optB86b-vdW on r2SCAN geometries run on tantalum disilicide [#180], dissolved Ag, rich limits from the elemental reference phases or the onset of spontaneous vacancy formation, neglecting secondary compound phases (remark: the same calculation in r2SCAN missed its lab check) finished: Q (V_Si mechanism, equilibrium, Ta-rich, from the most stable site) = 2.08 eV, Si-rich equilibrium activation enthalpy of diffusion via V_Si, with its most stable site as the zero of energy = 2.76 eV
PBEsol on r2SCAN geometries run on nickel monosilicide [#62], dissolved Mg, rich limits from the elemental reference phases or the onset of spontaneous vacancy formation, neglecting secondary compound phases (remark: the same calculation in r2SCAN missed its lab check; this route is in doubt) finished: Q (V_Si mechanism, equilibrium, Ni-rich, from the most stable site) = 2.35 eV, Si-rich equilibrium activation enthalpy of diffusion via V_Si, with its most stable site as the zero of energy = 3.53 eV